First-principles data

RhTaO4 (I41md, #109) by PET-MAD-S 1.6 (machine-learned potential) => direction-averaged lattice contribution to the thermal conductivity at room temperature 15.49 W m-1 K-1, lattice thermal conductivity κ⊥ (normal to c) at room temperature 14.27 W m-1 K-1, κL,c(300 K) 17.94 W m-1 K-1, average κL at room temperature (isotopically pure) 15.51 W m-1 K-1
ScZn2Al (P4/mmm, #123) by r2SCAN => E_form -0.4 eV atom⁻¹
Na2InAlSe4 (I-4, #82), on the lattice of Ag2InAlSe4 by PBEsol => computed electronic band gap 2.3 eV
LaZn2GaAl (Imm2, #44) by HSE06 => E_form -0.5 eV atom⁻¹